DFT results

crystal	space group	case	functional	remark	result
N2H4 on PF3-precovered Ir(111) (2.9 PF3/nm²)	-	simulation cell of 1.03 nm² in the surface plane	rev-vdW-DF2	-	net Bader charge of the adsorbate 0.35 e; ΔWF on adsorption -0.98 eV; harmonic ν_max of the adsorbate 3376 1/cm
the reaction WCl* → W* + Cl* on Si-terminated tetragonal WSi2(112) precovered with 12.1 Si per nm²	-	1.24 nm² cell	harmonic transition-state theory on RPBE//rev-vdW-DF2	the surface itself rearranges; the layer rearranges into a higher form than its reference, and a lower one may exist	log10(k_rev/s⁻¹) at 300 °C, per site at unit coverages 6.1
Sr/Ta co-substituted Pca2₁ ZrO2 (Sr on 3.12% of cation sites, Ta on 6.25% of cation sites)	-	unstressed, one Zr29Ta2SrO64 SQS, +P to −P along the lowest unconstrained path located, 32 f.u. switched	PBEsol	not checked against measurements	polarization switching barrier 32.1 meV per formula unit
non-crystalline In-Zn oxide of metal composition In:Zn = 1:1	-	In atom (neighbours O at 2.09, 2.11, 2.22, 2.25, 2.27 and 2.47 Å; nearest metal Zn at 3.12 Å; 3.2 Å from the defect) at interstitial H (charge +1; as a hydroxyl; nearest metals In at 2.6 Å, Zn at 2.6 Å, In at 2.6 Å, In at 2.7 Å and In at 3.2 Å)	r²SCAN	such values missed their lab check, which had only other elements; a learned potential made the glass	¹¹⁵In NMR quadrupolar coupling parameter C_Q 299 MHz; η (EFG) 0.86
MoOCl3 adsorbed on Mo(110) with an Cl precoverage of 8.0 nm⁻²	-	simulation cell of 1.12 nm² in the surface plane	optB88-vdW//rev-vdW-DF2	the same calculation in rev-vdW-DF2 missed its lab check on clean surfaces; the layer rearranges into a higher form than its reference, and a lower one may exist	adsorption energy E_ads (negative = bound) -0.93 eV
GaSb (F-43m) with Te on 1.56% of the Sb sites (2.7×10²⁰ cm⁻³)	-	periodic array of neutral dopants, at the undoped r2SCAN+rVV10 lattice, no spin-orbit coupling	r²SCAN	the same calculation in HSE06 missed its lab check; the sampled k-points may miss some valleys	optical band gap widening (undoped host, same electron concentration, jellium background) 0.454 eV; optical effective mass of the undoped host with the same number of electrons added in a jellium background 0.152 m_0; bare plasma energy of the jellium-doped host at the same electron density 1.58 eV
cubic Y2O3	Ia-3, cubic	hydrogen interstitial adjacent to an aluminum atom occupying an yttrium lattice site (H_i–Al_Y), charge +2, spin 1/2, on the Y site with 6 O at a mean 2.28 Å, about C1 symmetry, nucleus: O with 1 Al at 1.82 Å and 3 Y at 2.38 to 2.60 Å, 2.93 Å from the atom with the most spin	HSE06	-	a_iso(¹⁷O) -4.82 MHz; electron–nuclear dipolar coupling constant T for ¹⁷O (A∥ = A_iso + 2T) -6.56 MHz; C_Q(¹⁷O) -2.50 MHz; quadrupole asymmetry parameter 0.54; net spin within the atom's Voronoi cell 0.036 electrons; net s-electron spin within the atom's projector augmented-wave sphere 0.001 electrons
HfSiO4	I41/amd	Al on Si's site next to P on Si's site, charge +1, spin 1/2, about Cs symmetry, nucleus: O with 1 Al at 1.81 Å and 2 Hf at 2.20 to 2.33 Å, with the most spin	PBEsol on HSE06 geometries	-	a_iso(¹⁷O) -18.0 MHz; electron–nuclear dipolar coupling constant T for ¹⁷O (A∥ = A_iso + 2T) -71.3 MHz; C_Q(¹⁷O) -6.94 MHz; net spin within the atom's Voronoi cell 0.489 electrons